Compound & Symmetry & Method & V/N [Å³ per atom] \\
\hline
AlGa2P2As & Imm2, No. 44 & revPBE & 22.5 \\